First-principles data

crystal & space group & case & method & remark & result \\
\hline
heavily doped SiGe (F-43m) with 1.56% substitution of Si by Mg ([Mg] = 3.7×10²⁰ cm⁻³) & - & periodically doped ordered alloy, neutral impurities, r2SCAN cell parameters from before doping, excluding SOC & LAK on r²SCAN geometries & not checked against measurements; its carriers are neither clearly free nor bound & magnetic moment per dopant atom 1.67 Bohr magnetons; Mg magnetic moment 0.05 Bohr magnetons; magnetic moment on the atoms neighboring Mg 0.43 Bohr magnetons \\
Co & P6$_{3}$/mmc & stretched along [0001] with all other stress components relaxed to a constant 2 GPa hydrostatic tension, stress and strain in excess of their hydrostatic values & RPBE & - & true stress σ at a tensile strain of 1% 3.03 GPa; true stress σ at a tensile strain of 2.5% 7.27 GPa; true stress σ at a tensile strain of 5% 13.3 GPa; true stress σ at a tensile strain of 7.5% 18.2 GPa; true stress σ at a tensile strain of 10% 22.3 GPa \\
bare Pt(111) surface & - & surface Pt atom (bonded to 9 Pt, and to C of the adsorbate; 0.2 Å above the adsorbate-free surface's top heavy atom; one of 2 alike) beside reacted GaMe3 (split into CH3Ga (on Pt) and 2 × CH3 (on Pt)), areal coverage of 0.94 per square nanometer & r²SCAN+rVV10 & other products may be lower & minimum Pt–Pt bond length 2.76 Å; max. Pt-Pt bond distance 2.93 Å; d(Pt–C_ads) 2.06 Å \\
clean NiSi(010) (Pnma setting, b the shortest axis) & - & surface Ni atom (bonded to 4 Si, and to C of the adsorbate; 0.2 Å above the adsorbate-free surface's top heavy atom) beside intact adsorbed Cr(CO)6, areal coverage of 0.89 per square nanometer & RPBE ΔSCF on r²SCAN+rVV10 geometries & its lab check passed, but had no case like this; the thin slab distorts; the surface is metastable, as it has a lower form; at best metastable, as a reacted form is lower & E$_{B}$(Ni 2p3/2) − E$_{B}$(substrate Ni 2p3/2) -0.71 eV \\
Cu & Fm-3m & cleavage fracture on a (100) plane decorated with Se_Cu substitutional defects, Se areal density 3.92 nm⁻², i.e. 1 per 4 in-plane primitive cells, uncharged cell, interlayer spacing 1.79 Å at the cut & r²SCAN+rVV10 on r²SCAN geometries & the same calculation in r2SCAN missed its lab check & change in relaxed work of separation per Se atom (bulk-to-surface segregation energy, negative if embrittling) -1.91 eV; relative shift of the relaxed separation work from the pure-crystal value -29.4 % \\
amorphous GaZnO_x (Ga/Zn = 5/1) & - & O atom (bonded to 2 Ga and 1 Zn; 2.94 Å from the defect) at an O vacancy holding one H (charge +1; as H on metal; the missing O was bonded to 3 Ga; nearest metals Ga at 1.8 Å, Ga at 2.1 Å, Ga at 2.9 Å, Ga at 3.1 Å and Ga at 3.7 Å) & HSE06 on r²SCAN geometries & such values missed their lab check; a learned potential made the glass; includes a lasting rearrangement of the glass & ¹⁷O quadrupolar coupling constant C_Q 5.84 MHz \\
gas-phase dissociative ionization e⁻ + LaH(iPr)2 → LaH(iPr)⁺ + iPr + 2 e⁻ & - & - & B2GP-PLYP-D3(BJ)//ωB97X-D3(BJ) & not checked against measurements & 0 K thermochemical limit for the reaction 7.47 eV \\
alpha-Al$_{2}$O$_{3}$ & R-3c & complex formed by a substitutional Mg impurity at the Al site and a substitutional C impurity at the Al site, charge -1, spin 1/2, about C1 symmetry, nucleus: O with 1 C at 1.37 Å, 1 Mg at 2.01 Å and 2 Al at 2.08 to 2.12 Å, 1.37 Å from the atom with the most spin & HSE06 & - & ¹⁷O HFC principal value A$_{ii}$ (lowest in magnitude) -11.7 MHz; ¹⁷O A-tensor eigenvalue of intermediate magnitude -14.1 MHz; ¹⁷O HFC principal value A$_{ii}$ (greatest in magnitude) -50.0 MHz; core-polarisation term of the isotropic ¹⁷O HFCC 6.73 MHz \\